Sc4In2Al2ON7 (Cm, monoclinic), two dopants in close proximity by vdW-DF-cx (remark: doubtful: it includes the strain energy of another functional's geometry) -> pair binding energy (negative = bound) 0.380 eV